Calculated properties

Q: What does AMSET without the carriers' screening of phonons (r2SCAN's bands fitted to HSE06's, with spin-orbit coupling) give for K2Mg3SiP4 in Ibam (temperature: 900, bands: hse06, carriers: holes, doping: 19)?
A: The mobility of holes at 900 K by AMSET is 3 cm²/(V s), the mobility of holes at 900 K by AMSET along the second-best axis is 3 cm²/(V s), the share of polar phonons in the pure crystal's scattering of holes at 900 K is 97 %, the rate at which polar phonons scatter holes in the pure crystal at 900 K is 637.1 per ps, the mobility with 10¹⁹ holes per cm³ at 900 K by AMSET is 3 cm²/(V s) and the conductivity with 10¹⁹ holes per cm³ at 900 K by AMSET is 4 S/cm.